In experiments on B2S3 (P21/c), the formation enthalpy is -60.3 kcal/mol, or -0.523 eV/atom (298.15 K, crystalline). r²SCAN gives B<sub>2</sub>S<sub>3</sub>-I an enthalpy of formation of -0.49 eV/atom.
HSE gives F<sub>6</sub>MgSi (space group #225) a calculated direct gap E<sub>g</sub>^dir of 10.02 eV.
r²SCAN gives palladium gallium oxide (PdGaO<sub>2</sub>) (space group #194) an enthalpy of formation of -1.43 eV/atom.
r²SCAN gives lithium silver niobium oxide (LiAgNb<sub>2</sub>O<sub>6</sub>) (space group #146) an enthalpy of formation of -2.42 eV/atom.